## Cd(OH)2 in P-3m1
r2SCAN+rVV10 results
rms displacement along one axis at 298 K (Cd): 0.103 Å
rms displacement along one axis at 298 K (O): 0.107 Å
rms displacement along one axis at 298 K (H): 0.198 Å

## rhombohedral DyFO, electrons
r2SCAN + spin-orbit coupling results
Seebeck coefficient at 900 K (doping 1e+18 per cm³): -754 μV/K
Seebeck coefficient at 900 K (doping 1e+19 per cm³): -556 μV/K
Seebeck coefficient at 900 K (doping 1e+20 per cm³): -358 μV/K
Seebeck coefficient at 900 K (doping 1e+21 per cm³): -161 μV/K

## Rb2Ni3S4 (rubidium nickel sulfide) in Fmmm, No. 69, at T = 600 K
DFT-r2SCAN results
median speed (heat carriers along the worst direction): 1.2 km/s
median lifetime (heat carriers along the worst direction): 6.6 ps

## K2Pd3S4 (potassium palladium sulfide) in Fddd, No. 70
DFT-HSE06 results
electronic permittivity: 5.73
refractive index: 2.39
birefringence: 0.431
reflectance below the gap: 0.169
electronic polarisability: 30.9 Å³ per formula unit

## MnO7P2Sr in P21/c, No. 14
r2SCAN+U results
rms displacement along one axis at 298 K (Sr): 0.089 Å
rms displacement along one axis at 298 K (Mn): 0.090 Å
rms displacement along one axis at 298 K (P): 0.076 Å
rms displacement along one axis at 298 K (O): 0.102 Å

## AlCuSeTe in Cc, No. 9
DFT-r2SCAN results
largest longitudinal e: 0.04 C/m²
largest longitudinal d: 0.7 pC/N
largest shear d: 1.1 pC/N
size of hydrostatic d: 0.1 pC/N
largest longitudinal g: 8.6 mV m/N
largest thickness coupling k2: 0.0 %

## PdP2S6 in C2
DFT-r2SCAN results
powder d: 135 pm/V
largest d with pump and harmonic polarised alike: 202 pm/V
Miller ratio: 0.137 pm/V

## Ag3Bi3ZrSe8 (silver bismuth zirconium selenide) in R-3m, No. 166
r2SCAN and r2SCAN+rVV10 results
remark: has imaginary modes
electronic permittivity: 16.5
refractive index: 4.06
birefringence: 0.809
reflectance below the gap: 0.366
electronic polarisability: 76.5 Å³ per formula unit
highest polar longitudinal frequency: 194 cm-1

## H3LiO6Se2 in Pc, No. 7
DFT-r2SCAN results
energy above hull: 0.0 meV/atom
cohesive energy: 3.66 eV/atom
density: 3.38 g/cm³
lab value: density = 3.391 g/cm³

## BaSn2O3 (barium tin oxide) in C2, No. 5
DFT-r2SCAN results
spontaneous polarisation: 9.1 μC/cm²
switching barrier upper bound: 23.1 meV/atom
polar well depth upper bound: 23.1 meV/atom
ideal switching field upper bound: 31.2 MV/cm
non-polar reference's energy above the crystal: 23.1 meV/atom

## B6ClK3O10 in R3m, No. 160, electrons
HSE06 + spin-orbit coupling results
Seebeck coefficient at 300 K (doping 1e+18 per cm³): -413 μV/K
Seebeck coefficient at 300 K (doping 1e+19 per cm³): -222 μV/K
Seebeck coefficient at 300 K (doping 1e+20 per cm³): -73 μV/K

## chalcopyrite As2CdSi
HSE06 + spin-orbit coupling results
undoped conductivity over relaxation time (a, 900 K): 0.00047 ×10¹⁸ per Ω m s
undoped conductivity over relaxation time (c, 900 K): 0.00050 ×10¹⁸ per Ω m s

## AuAsTe in Pca21
HSE06 + spin-orbit coupling results
undoped Seebeck coefficient (a, 600 K): 26 μV/K
undoped Seebeck coefficient (a, 900 K): 41 μV/K
undoped Seebeck coefficient (b, 600 K): -169 μV/K
undoped Seebeck coefficient (b, 900 K): -177 μV/K
undoped Seebeck coefficient (c, 600 K): -275 μV/K
undoped Seebeck coefficient (c, 900 K): -176 μV/K

## half-Heusler RuSbV, holes
HSE06 + spin-orbit coupling results
highest power factor over relaxation time (300 K): 26 ×10¹⁰ W/(m K² s)
highest power factor over relaxation time (600 K): 73 ×10¹⁰ W/(m K² s)
highest power factor over relaxation time (900 K): 120 ×10¹⁰ W/(m K² s)

## BeCdGe2P4 in I-4, No. 82
DFT-r2SCAN results
rms displacement at 298 K (Be, c): 0.095 Å
rms displacement at 298 K (Be, perpendicular to c): 0.096 Å
rms displacement at 298 K (Cd, c): 0.099 Å
rms displacement at 298 K (Cd, perpendicular to c): 0.097 Å
rms displacement at 298 K (Ge, c): 0.077 Å
rms displacement at 298 K (Ge, perpendicular to c): 0.080 Å

## KPt2Se3 (potassium platinum selenide) in R-3m, No. 166
r2SCAN + spin-orbit coupling results
remark: The undoped crystal's own electrons and holes change the coefficient by 10 μV/K or more up to 10¹⁹ per cm³ at 900 K, and the second set's often at heavier doping and lower temperature too. Those values, of which some even have their sign reversed, hang on the gap, and on giving electrons and holes the same relaxation time. r2SCAN usually makes a gap too narrow. HSE06 gives these bands a gap of 1.44 eV
undoped conductivity over relaxation time (600 K): 0.0017 ×10¹⁸ per Ω m s
undoped conductivity over relaxation time (900 K): 0.058 ×10¹⁸ per Ω m s